Computed values

Nb2Ru3Ge2 (R3m) / DFT-HSE06 / computed minimum direct band gap: 1.42 eV / computed band gap including spin-orbit coupling: 0.68 eV
Li2AgBrCl2 (Cmc21) / DFT-r2SCAN / effective mass of electrons: 0.47 m_e
rocksalt lithium fluoride / r2SCAN shifted to the HSE06 gap / threshold energy for direct absorption of 10 per micrometer: 11.85 eV / α at 589 nm (direct transitions only): 0.00 per μm / photovoltaic efficiency limit of a 0.5 μm film from direct optical transitions: 0.0 %
Hf2NiPt (P21/m) / DFT-r2SCAN / elastic shear modulus: 49.2 GPa / Young's modulus: 135 GPa / ν: 0.37 / ρ: 14.6 g cm⁻³ / K: 174 GPa / universal anisotropy index A^U: 3.1